{"formula": "Ga2H2IBr3", "sg": "P3m1", "xc": "SG4", "calculated band gap [eV]": 0.0}